Computed values

crystal, space group, case, theory, result
Hf₃N₂O₃, "Cmcm, no. 63", at 6 GPa, GGA-PBE, unit-cell edge length a 4.027 Å; lattice parameter b 10.47 Å; length of lattice vector c 10.48 Å; density 9.189 g/cm³; mean nearest-neighbour distance 2.079 Å
Ba₂CaTi₃O₉, "P3̄m1, no. 164", -, r²SCAN, unit-cell edge length a 5.590 Å; length of lattice vector c 6.826 Å; density 5.414 g/cm³; mean nearest-neighbour distance 2.133 Å
Cd₂NiGaO₅, "Ima2, no. 46", -, PBE+U, unit-cell edge length a 14.64 Å; lattice parameter b 5.558 Å; length of lattice vector c 5.406 Å
MgCd₂ZnO₄, "Pm, no. 6", -, GGA-PBEsol, "unit-cell edge length a 5.271 Å; lattice parameter b 3.405 Å; length of lattice vector c 6.123 Å; density 5.719 g/cm³; mean nearest-neighbour distance 2.021 Å; ∠(a, c) of the conventional cell 90.05 °"
ordered Ga₀.₅Al₀.₅N, "P3m1, no. 156", +2.4% biaxial strain in the (0001) plane, GGA-PBEsol, unit-cell edge length a 3.222 Å; length of lattice vector c 10.05 Å; density 4.582 g/cm³; mean nearest-neighbour distance 1.928 Å; shortest bond length from Al to its first coordination sphere 1.902 Å; maximum first-shell bond length around aluminum 1.939 Å
WTe₂, -, nanosheet, GGA-PBEsol, unit-cell edge length a 3.488 Å; mean nearest-neighbour distance 2.708 Å; vertical distance between the top and bottom atoms 3.622 Å; shortest bond length from Te to its first coordination sphere 2.708 Å; maximum first-shell bond length around tellurium 2.708 Å
NbCoPb, "F4̄3m, no. 216", -, GGA-PBEsol, unit-cell edge length a 5.977 Å; density 11.17 g/cm³; mean nearest-neighbour distance 2.588 Å; shortest bond length from Nb to its first coordination sphere 2.588 Å; maximum first-shell bond length around niobium 2.588 Å
Hg₇SeSTe₅, "Cm, no. 8", -, DFT-LDA, "unit-cell edge length a 19.34 Å; lattice parameter b 4.476 Å; length of lattice vector c 10.93 Å; density 8.138 g/cm³; mean nearest-neighbour distance 2.684 Å; ∠(a, c) of the conventional cell 111.7 °"